Calculated properties

At the Boltzmann equation in the hybrid HSE06 level, SnV3O9 in P-1 (temperature: 300) shows a mean fractional phonon linewidth ⟨Γ/ω⟩ at room temperature from HSE06 of 2.1 % and a fractional contribution of the wave-like channel to κph at room temperature (BTE, HSE06 force constants) of 10.28 %.
According to Boltzmann equation in the hybrid HSE06, BaCuInF7 in P21/c (temperature: 300) has a mean fractional phonon linewidth ⟨Γ/ω⟩ at room temperature from HSE06 of 13.0 %.